Within ωB97M-V//ωB97X-D3(BJ), gaseous SrS (name: strontium monosulfide) is found to have a S 3p character of the orbital vacated on vertical ionization of 93 %, a proportion of the orbital losing an electron on vertical ionization that is not described by the free atoms' occupied shells of 7 % and an RMS radius of the orbital vacated by vertical ionization of 1.5 Å.
Within ωB97M-V//ωB97X-D3(BJ), gaseous AsS2 (name: arsenic disulfide) (remark: spin-contaminated) is found to have a S 3p character of the orbital vacated on vertical ionization of 80 %, an As 4p character of the orbital vacated on vertical ionization of 10 %, an As 4s character of the orbital vacated on vertical ionization of 8 % and an RMS radius of the orbital vacated by vertical ionization of 1.9 Å.
gaseous S3 (name: trisulfur) was studied in ωB97M-V//ωB97X-D3(BJ), where its S 3p character of the orbital vacated on vertical ionization equals 95 % and its RMS radius of the orbital vacated by vertical ionization equals 1.6 Å.
Within ωB97M-V//ωB97X-D3(BJ), gaseous S2F2 (name: disulfur difluoride) is found to have a S 3p character of the orbital vacated on vertical ionization of 74 %, a F 2p character of the orbital vacated on vertical ionization of 19 % and an RMS radius of the orbital vacated by vertical ionization of 1.6 Å.